DFT-PBEsol gives FeNaRb₂H₆ (P3̄m1) a volume of 17 Å³/atom.